Calculated properties

## bare (001)-oriented monoclinic ZrO₂, reconstructed, recoil ejection of O from the surface, one trajectory with 10.22 eV imparted along the outward normal to the topmost atom, O, held to the surface by 2 O-Zr bonds, 1.07 nm² surface cell at 0 K
r²SCAN molecular dynamics results
displacement of O along the outward surface normal after 67.15 fs: 3.57 angstrom
displacement of O along the outward surface normal after 84.96 fs: 4.07 angstrom